First-principles data

initially clean W(110) with 28.3 H atoms added per nm², recoil ejection of WH from the surface, outward-normal kick to the whole WH group, 10 W-W and 4 W-H bonds to the surface, W 1.73 Å below the highest atom, 0.85 nm² cell, 0 K by PBEsol on r2SCAN geometries (remark: the same calculation in r2SCAN missed its lab check on differences between elements' cohesive energies) -> frozen-atom removal energy (to take neutral WH far away with every atom frozen) 11.45 eV
wurtzite AlN co-doped with Sr (12.5% of cation sites) and Sn (12.5% of cation sites), zero pressure, single Al36Sr6Sn6N48 SQS realization, lowest switching path found with all atoms free to move independently, 48 f.u. by DFT-PBEsol (remark: not checked against measurements) -> switching barrier 68.3 meV per formula unit